Calculated properties

At the PW91 level, MoN (molybdenum mononitride) (P63mc, No. 186) (starting from the wurtzite structure) (remark: doubtful: it includes the strain energy of another functional's geometry) shows an energy relative to the P63mc phase of 243.1 meV atom⁻¹.